{"formula": "C8H7N3S2", "sg": "P2_12_12_1", "xc": "r2SCAN+rVV10", "V/N [Å³/atom]": 10.4}
{"formula": "Ca3EuCl4F4", "sg": "P4mm", "xc": "r²SCAN", "Ca–F nearest-neighbor distance [Å]": 2.35, "Eu–F nearest-neighbor distance [Å]": 2.48, "Ca–Cl nearest-neighbor distance [Å]": 2.97, "Eu–Cl nearest-neighbor distance [Å]": 2.98}